formula	space group	system	theory	calculated bandgap [eV]
Mg₂ScPd₂	C2/m, monoclinic	+0.8% strain applied along the [001] axis	HSE06 hybrid DFT	0.0